[PBE+U] CsRb2MnF5 (#127): volume = 22 Å³ per atom
[DFT-PBEsol] Pd3Ni3GeSi2 (#6), -3% uniaxial strain along [100]: volume = 13 Å³ per atom
[CHGNet 0.3.0 (machine-learned potential)] GeSiO4 (P321), -2.4% biaxial strain in the (0001) plane: energy relative to the unstrained cell = 4.470 meV/atom, mean in-plane stress, positive in tension = -1.747 GPa
[DFT-PBEsol] FeCoPtNi (Pmmm), -2% uniaxial strain along [010]: density of states within about 0.2 eV of the Fermi level = 0.715 states/eV per atom, spin polarisation near the Fermi level = -40.12 %, largest spin moment on one atom = 2.831 μB, energy relative to the unstrained cell = 2.621 meV/atom, uniaxial stress, positive in tension = -3.359 GPa